First-principles data

| Crystal | Symmetry | System | Functional | Result |
|---|---|---|---|---|
| RuNaK$_{2}$O$_{4}$ | P2/c | - | r2SCAN | net magnetic moment μ 0.00 Bohr magnetons per atom |
| Si$_{2}$O$_{3}$ClF | P3 | - | r²SCAN+rVV10 | minimum optical phonon frequency at q = 0 13 cm-1; highest zone-centre phonon wavenumber with the longitudinal-optical (LO) correction 1216 cm-1 |
| Ti2Co3Si2 | R3m | - | r2SCAN | D$_{calc}$ 6.22 g/cc; ΔE vs. competing phases 48 meV atom⁻¹; cohesive energy of the solid 5.37 eV/atom; electronic density of states at the Fermi level N(E$_{F}$) 0.50 per eV per atom |
| ThCs$_{2}$Se$_{3}$ | C2/m | - | r²SCAN+rVV10 | atomic volume 37.4 Å³/atom |
| Al$_{3}$CoY$_{3}$Si$_{2}$ | P$\bar{6}$2m | - | r2SCAN | D$_{calc}$ 4.55 g/cc; ΔE vs. competing phases -11 meV atom⁻¹; cohesive energy of the solid 4.86 eV/atom; electronic density of states at the Fermi level N(E$_{F}$) 0.26 per eV per atom |
| Be$_{3}$LiNa$_{2}$As$_{3}$ | C2 | - | r²SCAN+rVV10 | theoretical energy band gap 1.09 eV |
| CONBr | Cmc21 | - | HSE06+D3 | net magnetic moment μ 0.00 Bohr magnetons per atom |
| LaAlB$_{2}$O$_{6}$ | R$\bar{3}$ | - | r2SCAN | D$_{calc}$ 4.46 g/cc; ΔE vs. competing phases 9 meV atom⁻¹; cohesive energy of the solid 6.84 eV/atom |
| Li2SrCa3 | P6/mmm | - | r2SCAN | net magnetic moment μ 0.00 Bohr magnetons per atom |
| Sn$_{2}$Ba$_{3}$O$_{4}$Te$_{3}$ | R3m | - | r²SCAN+rVV10 | E$_{form}$ -1.94 eV/atom |
| LaNBr | C2/m | - | r²SCAN+rVV10 | bulk modulus K 35 GPa |
| GaOF | Pmmn | - | r²SCAN+rVV10 | bulk modulus K 81 GPa |
| Mn$_{5}$Co$_{4}$S$_{8}$Cl$_{2}$ | Pmm2 | - | r²SCAN+rVV10 | E$_{form}$ -0.90 eV/atom |
| CuPtLa$_{2}$Sb$_{4}$ | I$\bar{4}$2m | without spin polarization | r2SCAN | shear modulus G 33 GPa; E 86 GPa |
| Ga$_{2}$Mn$_{2}$Mo | I4/mmm | - | r2SCAN | D$_{calc}$ 7.65 g/cc; cohesive energy of the solid 3.57 eV/atom; electronic density of states at the Fermi level N(E$_{F}$) 0.799 per eV per atom |
| VCr$_{3}$O$_{6}$ | R3 | - | PBE | E$_{form}$ -2.03 eV/atom |